Computed values

At the PBEsol + defect scattering theory level, a hafnium-on-aluminum antisite in Al3Hf (space group I4/mmm, No. 139) (Al site (2b) in the TiAl3-type structure) (remark: not checked against measurements; spin-orbit coupling would change it) shows an isotropic average of the dilute-limit defect resistivity per at.% of 8.28 μΩ cm per at.%.
According to HSE06 ΔSCF, an O atom (bonded to 2 Si at 1.60 Å with an angle of 148°; 3.4 Å from the defect's centre; 6.6 Å into the amorphous SiO2 from the interface) at a Si dangling bond (backed by three O) (charge 0; spin moment 1 μB; 3.3 Å into the amorphous SiO2 from the interface) in a stack of SiO2 on Si(001) (model 4) (remark: atoms' shifts narrowly missed their lab check; one small model of the interface; the mean of any spin-split line) has an O 1s core-level shift with respect to the mean binding energy in the interior of a-SiO2 without the defect of -0.10 eV.
At the PBEsol level, sodium at an interstitial site in 4H-CSi (minimum-energy geometry along the jump path) (remark: not checked against measurements) shows a lowest eigenvalue of the elastic dipole tensor in charge state +1, with the Fermi level at the VBM (positive for lattice expansion) of 9.5 eV, an elastic dipole P_mid (intermediate eigenvalue, positive for outward expansion of the crystal), charge +1, E_F = VBM of 18.7 eV and an elastic dipole tensor, max. principal value (q = +1, E_F at VBM, > 0 for expansion) of 18.7 eV.
According to CCSD(T)//ωB97X-D3(BJ), the gas-phase ligand exchange SiF4 + Al(CH3)2Cl → SiClF3 + Al(CH3)2F (remark: not checked against measurements) has an enthalpy of the singlet transition state for step 1 of 2 relative to the separated reactants at 298 K of 29.9 kJ mol⁻¹.